When trigonal AgCu(BF4)2 (space group P-3m1, no. 164) is calculated with r²SCAN + SOC (remark: The undoped crystal's own electrons and holes change the coefficient by 10 μV/K or more up to 10¹⁹ per cm³ at 600 K and up to 10²⁰ at 900 K, and the second set's often at heavier doping and lower temperature too. Those values, of which some even have their sign reversed, hang on the gap, and on giving electrons and holes the same relaxation time. r2SCAN usually makes a gap too narrow. HSE06 gives these bands a gap of 3.28 eV; The holes are so heavy that they may hop rather than move in bands, which the calculation assumes), the a-axis Seebeck coefficient α_a (undoped, T = 600 K) is -890 uV/K and the intrinsic Seebeck coefficient along the c axis at 600 K is -890 uV/K.

When Sr4BiAsO (space group I4mm) is calculated with HSE06 + SOC, the Seebeck coefficient S of the undoped material at 600 K is -95 uV/K and the Seebeck coefficient S of the undoped material at 900 K is -94 uV/K.

When monoclinic CuNb13O33 (space group C2/m, no. 12) is calculated with HSE06 + SOC, the Seebeck coefficient S of the undoped material at 900 K is -765 uV/K.

We ran r²SCAN + SOC on orthorhombic NbNiTe5 (space group Cmcm, no. 63) (remark: The undoped crystal's own electrons and holes change the coefficient by 10 μV/K or more up to 10²¹ per cm³ at 300 K, up to 10²¹ at 600 K and up to 10²¹ at 900 K, and the second set's often at heavier doping and lower temperature too. Those values, of which some even have their sign reversed, hang on the overlap, and on giving electrons and holes the same relaxation time. r2SCAN can close a real gap. HSE06 gives these bands no gap) and found that its a-axis Seebeck coefficient α_a (undoped, T = 900 K) is 7 uV/K and its thermoelectric power of the undoped crystal parallel to the b axis at room temperature is 16 uV/K.

When TiGeO4 (space group P21/c) is calculated with r²SCAN + SOC, the Seebeck coefficient S of the undoped material at 900 K is -4 uV/K.

When orthorhombic BaAl2Si2 (space group Cmcm, no. 63) is calculated with r²SCAN + SOC (remark: The undoped crystal's own electrons and holes change the coefficient by 10 μV/K or more up to 10²¹ per cm³ at 300 K, up to 10²¹ at 600 K and up to 10²¹ at 900 K, and the second set's often at heavier doping and lower temperature too. Those values, of which some even have their sign reversed, hang on the overlap, and on giving electrons and holes the same relaxation time. r2SCAN can close a real gap), the thermoelectric power of the undoped crystal parallel to the b axis at room temperature is 8 uV/K and the thermoelectric power of the undoped crystal parallel to the b axis at 600 K is 17 uV/K.

When SrPt4P6 (space group C2/c) is calculated with r²SCAN + SOC (remark: The undoped crystal's own electrons and holes change the coefficient by 10 μV/K or more up to 10¹⁸ per cm³ at 600 K and up to 10¹⁹ at 900 K, and the second set's often at heavier doping and lower temperature too. Those values, of which some even have their sign reversed, hang on the gap, and on giving electrons and holes the same relaxation time. r2SCAN usually makes a gap too narrow. HSE06 gives these bands a gap of 0.84 eV), the undoped Seebeck coefficient along the third-best conducting direction at 900 K is -6 uV/K.

When monoclinic TeSe2O6 (space group P21/c, no. 14) is calculated with r²SCAN + SOC, the Seebeck coefficient S of the undoped material in its most conductive direction at 900 K is 330 uV/K and the S (undoped, second-best conducting axis, 900 K) is 189 uV/K.

When orthorhombic LuTe3 (space group Cmcm, no. 63) is calculated with r²SCAN + SOC (remark: The undoped crystal's own electrons and holes change the coefficient by 10 μV/K or more up to 10²⁰ per cm³ at 300 K, up to 10²¹ at 600 K and up to 10²¹ at 900 K, and the second set's often at heavier doping and lower temperature too. Those values, of which some even have their sign reversed, hang on the overlap, and on giving electrons and holes the same relaxation time. r2SCAN can close a real gap), the thermoelectric power of the undoped crystal parallel to the b axis at room temperature is 3 uV/K, the thermoelectric power of the undoped crystal parallel to the b axis at 600 K is 12 uV/K and the thermoelectric power of the undoped crystal parallel to the b axis at 900 K is 29 uV/K.

We ran HSE06 + SOC on Ge5Te4Se (space group I4/mmm) and found that its intrinsic Seebeck coefficient along the c axis at 600 K is 57 uV/K and its intrinsic Seebeck coefficient along the c axis at 900 K is 38 uV/K.

We ran r²SCAN + SOC on CaYCuSe2S (space group Cmcm) and found that its thermoelectric power of the undoped crystal parallel to the b axis at 600 K is -198 uV/K.

We ran r²SCAN + SOC on In2Sn3S7 (space group P21/m) (remark: The undoped crystal's own electrons and holes change the coefficient by 10 μV/K or more up to 10¹⁸ per cm³ at 600 K and up to 10¹⁹ at 900 K, and the second set's often at heavier doping and lower temperature too. Those values hang on the gap, and on giving electrons and holes the same relaxation time. r2SCAN usually makes a gap too narrow. HSE06 gives these bands a gap of 1.02 eV) and found that its Seebeck coefficient S of the undoped material at room temperature is -245 uV/K.